DFT results

Compound  Space group  System  Method  Calculated bandgap [eV]  experimental value
In$_2$SeS  R3m, #160  sheet, 2 layers thick  HSE06@PBE  1.85  -
rhombohedral GeTe  -  (11$\bar{2}$0) surface plane, 8.4 Å thick film  PBEsol  0.70  bulk GeTe (R3m): optical gap = 0.5 eV